crystal	symmetry	case	theory	remark	result
Ag5CuSn2	Pm	Li substituting for Ag (site 1 of 5), 1 in 20	DFT-PBEsol	-	substitution energy E_sub -0.76 eV
Hf-Rh compound HfRh3	Pm-3m	Sc atom occupying a Hf lattice site, substitution level 1/8	revTPSS	doubtful: it includes the strain energy of another functional's geometry	substitution energy E_sub 0.84 eV
1T-SnSe2	P-3m1	sheet, 3 layers	PET-MAD-S 1.6+D3(BJ) (machine-learned potential)	-	energy of cleavage 0.31 J/m^2
Ag4AlGa3O4Se4	R3m	-	PBE+D3(BJ)	-	DOS near EF (about ±0.4 eV) 0.255 states/eV per atom
Li4MgBi3	I4/mmm	-	DFT-PBE	-	frequency of the highest optical mode at Γ in the computed cell 262.6 cm-1
ordered Mg0.5Cd0.5I2	C2/m	2D form, 2L	PBE0@PBE	-	E_vac − E_CBM 3.31 eV
molybdenum cobalt silicide (MoCoSi)	F-43m	(110) face, 9.8 Å thick film	DFT-PBE	-	⟨dNN⟩ 2.333 Å; slab thickness d between the centres of the outermost atoms 8.038 Å; minimum interatomic distance 2.247 Å
Zr3HfCN3	Amm2	neutral C monovacancy, vs. pure elements, 32 atoms/cell	DFT-PBE	doubtful: it includes the strain energy of another functional's geometry	formation energy 1.82 eV